DFT results

formula & space group & functional & result \\
\hline
orthorhombic SrPbTi$_2$O$_6$ & Amm2 & r²SCAN & computed lowest direct bandgap 2.13 eV \\
monoclinic Mn$_3$Pd$_7$ & C2/m & revTPSS & net spin moment 0.0 μ_B/atom \\